Crystal & Space group & Method & Hf atomic magnetic moment μ(Hf) [Bohr magnetons] & Fe atomic magnetic moment μ(Fe) [Bohr magnetons] & Pt atomic magnetic moment μ(Pt) [Bohr magnetons] \\
\hline
Hf2FePt & P4/mmm & DFT-r2SCAN & -0.20 & 1.80 & 0.06 \\